First-principles data

## Hf2Zr2C3 in C2/c
DFT-r2SCAN results
D_calc: 9.33 g/cc
decomposition energy (negative if stable): 1 meV/atom
cohesion energy: 7.67 eV atom⁻¹
density of states at the Fermi energy: 0.26 per eV per atom

## KAgSn3 in I4mm
DFT-r2SCAN results
D_calc: 5.81 g/cc
decomposition energy (negative if stable): 11 meV/atom
cohesion energy: 2.84 eV atom⁻¹
density of states at the Fermi energy: 0.35 per eV per atom

## Sr2Si3 in P21/m
DFT-r2SCAN results
D_calc: 3.44 g/cc
decomposition energy (negative if stable): 11 meV/atom
cohesion energy: 3.98 eV atom⁻¹
density of states at the Fermi energy: 0.30 per eV per atom
experiment: Sr2Si3 (phase not stated): density 3.197 g/cm³ (X-ray)

## SnIr₄Mg₃ in Im-3m
DFT-r2SCAN results
D_calc: 13.15 g/cc
decomposition energy (negative if stable): 10 meV/atom
cohesion energy: 5.01 eV atom⁻¹
density of states at the Fermi energy: 0.29 per eV per atom

## Hf₂UN₄ in Cmcm
DFT-r2SCAN results
D_calc: 12.25 g/cc
decomposition energy (negative if stable): -10 meV/atom
cohesion energy: 7.19 eV atom⁻¹

## In₃Zr₃Hf₂ in Immm
DFT-r2SCAN results
D_calc: 9.17 g/cc
decomposition energy (negative if stable): 5 meV/atom
cohesion energy: 4.95 eV atom⁻¹
density of states at the Fermi energy: 0.70 per eV per atom

## Np₃Si₅ in P-62m
DFT-r2SCAN results
D_calc: 8.84 g/cc
decomposition energy (negative if stable): 12 meV/atom
cohesion energy: 5.10 eV atom⁻¹
density of states at the Fermi energy: 0.46 per eV per atom

## VPd6Au in P4/mmm
DFT-r2SCAN results
D_calc: 12.28 g/cc
decomposition energy (negative if stable): -8 meV/atom
cohesion energy: 4.29 eV atom⁻¹
density of states at the Fermi energy: 0.99 per eV per atom

## C6H5N3 in P21/m
DFT-r2SCAN results
D_calc: 1.29 g/cc
decomposition energy (negative if stable): 298 meV/atom
cohesion energy: 4.99 eV atom⁻¹

## ZrGeTe3 in C2/m
r2SCAN+rVV10 results
D_calc: 5.85 g/cc
decomposition energy (negative if stable): 106 meV/atom
cohesion energy: 4.08 eV atom⁻¹
density of states at the Fermi energy: 0.44 per eV per atom

## GaCaP in P4/nmm
DFT-r2SCAN results
D_calc: 3.33 g/cc
decomposition energy (negative if stable): 122 meV/atom
cohesion energy: 3.60 eV atom⁻¹
density of states at the Fermi energy: 0.19 per eV per atom

## SnCd₂SiAs₄ in I-4
r2SCAN+rVV10 results
D_calc: 5.41 g/cc
decomposition energy (negative if stable): 2 meV/atom
cohesion energy: 3.08 eV atom⁻¹

## niggliite (SnPt)
r2SCAN+rVV10 results
D_calc: 12.95 g/cc
decomposition energy (negative if stable): -83 meV/atom
cohesion energy: 5.35 eV atom⁻¹
density of states at the Fermi energy: 0.34 per eV per atom
experiment: density 13.18 g/cm³ (niggliite, nickeline group)

## Ir₂Pb₂O₇ in Fd-3m
DFT-r2SCAN results
D_calc: 11.16 g/cc
decomposition energy (negative if stable): -25 meV/atom
cohesion energy: 4.72 eV atom⁻¹

## VS₂H in Pm
DFT-r2SCAN results
D_calc: 3.00 g/cc
decomposition energy (negative if stable): 90 meV/atom
cohesion energy: 3.98 eV atom⁻¹
density of states at the Fermi energy: 0.25 per eV per atom

## Sc4Ni2Hg5 in P2/m
DFT-r2SCAN results
D_calc: 9.99 g/cc
decomposition energy (negative if stable): -12 meV/atom
cohesion energy: 2.96 eV atom⁻¹
density of states at the Fermi energy: 0.56 per eV per atom

## Cd₂Sb₃Br in C2/c
r2SCAN+rVV10 results
D_calc: 5.76 g/cc
decomposition energy (negative if stable): 19 meV/atom
cohesion energy: 2.35 eV atom⁻¹

## SnHgCu₂SeS₃ in Cm
DFT-r2SCAN results
D_calc: 5.83 g/cc
decomposition energy (negative if stable): 26 meV/atom
cohesion energy: 3.23 eV atom⁻¹

## In₉Ba₁₉N₉ in C2/m
DFT-r2SCAN results
D_calc: 5.38 g/cc
decomposition energy (negative if stable): 9 meV/atom
cohesion energy: 3.42 eV atom⁻¹
density of states at the Fermi energy: 0.30 per eV per atom

## GaAu₂Pd₅ in I4/mmm
DFT-r2SCAN results
D_calc: 13.42 g/cc
decomposition energy (negative if stable): 16 meV/atom
cohesion energy: 4.07 eV atom⁻¹
density of states at the Fermi energy: 0.75 per eV per atom

## V₃Ta₂C₄ in C2/m
DFT-r2SCAN results
D_calc: 9.61 g/cc
decomposition energy (negative if stable): 26 meV/atom
cohesion energy: 7.37 eV atom⁻¹
density of states at the Fermi energy: 0.44 per eV per atom

## nickel
DFT-r2SCAN results
D_calc: 9.27 g/cc
decomposition energy (negative if stable): 0 meV/atom
cohesion energy: 4.65 eV atom⁻¹
density of states at the Fermi energy: 1.18 per eV per atom
experiment: density 8.91 g/cm³ (fcc, 298 K), cohesive energy 4.435 eV per atom

## PtPbTe in P2₁3
DFT-r2SCAN results
D_calc: 11.85 g/cc
decomposition energy (negative if stable): -15 meV/atom
cohesion energy: 4.01 eV atom⁻¹
density of states at the Fermi energy: 0.19 per eV per atom

## Ir₄SrBa₅O₁₈ in C2
DFT-r2SCAN results
D_calc: 7.57 g/cc
decomposition energy (negative if stable): 8 meV/atom
cohesion energy: 5.17 eV atom⁻¹